Simulation summary

B migration by the interstitial mechanism in MoN [Pnma] (at rest B takes a site of N and pushes that atom out, at the highest saddle for diffusion in three dimensions, B next to 2 N) was studied in r²SCAN, where its shortest B-N distance equals 1.43 Å, its distance of B from the nearest ideal N site equals 1.26 Å and its length of B's hop equals 1.23 Å.